Q: What does hybrid DFT (HSE06) give for gold on a lattice site adjacent to an iron interstitial in elemental silicon (charge state 0, total spin 3/2, point group approx. Cs)?
A: The net spin on all the Au atoms is -0.04 electrons, the net spin on all the Fe atoms is 2.92 electrons and the net spin on all the Si atoms is 0.12 electrons.